Simulation summary

formula, space group, functional, result
Y2Ag2Au, "I4/mmm, tetragonal", "PBEsol, quasi-harmonic to first order", mean linear thermal expansion at 300 K by PBEsol 14.1 10⁻⁶/K; mean linear thermal expansion from 300 to 1000 K by PBEsol 14.4 10⁻⁶/K; mean Grüneisen parameter at 300 K by PBEsol 1.98; thermal pressure coefficient at 300 K by PBEsol 3.83 MPa/K
Ho2TcIn, Fm-3m, "PBEsol, quasi-harmonic to first order", mean linear thermal expansion at 300 K by PBEsol 9.6 10⁻⁶/K; mean linear thermal expansion from 300 to 1000 K by PBEsol 9.9 10⁻⁶/K; mean Grüneisen parameter at 300 K by PBEsol 1.45; thermal pressure coefficient at 300 K by PBEsol 2.74 MPa/K
Mg2Ni3Si, R-3m, "PBEsol, quasi-harmonic to first order", mean linear thermal expansion at 300 K by PBEsol 11.8 10⁻⁶/K; mean linear thermal expansion from 300 to 1000 K by PBEsol 12.9 10⁻⁶/K; mean Grüneisen parameter at 300 K by PBEsol 1.65; thermal pressure coefficient at 300 K by PBEsol 4.79 MPa/K
LiScHf2N4, "I-4m2, tetragonal", "PBEsol, quasi-harmonic to first order", mean linear thermal expansion at 300 K by PBEsol 9.6 10⁻⁶/K; mean linear thermal expansion from 300 to 1000 K by PBEsol 10.9 10⁻⁶/K; mean Grüneisen parameter at 300 K by PBEsol 2.05